According to r2SCAN+U+rVV10, Tl4Mn3Cl10 (I4/mmm) has a valence-band separation E_v1 − E_v2 within the VBM spin channel of 0.00 eV.
At the r2SCAN+rVV10 level, CsLiPu2Se4 (Cmcm) shows a valence-band separation E_v1 − E_v2 within the VBM spin channel of 0.00 eV.
According to r²SCAN, Eu2ThH8 (Immm) has a valence-band separation E_v1 − E_v2 within the VBM spin channel of 0.00 eV.
According to r2SCAN+U, Na3NiO3 (P-1) has a valence-band separation E_v1 − E_v2 within the VBM spin channel of 0.05 eV.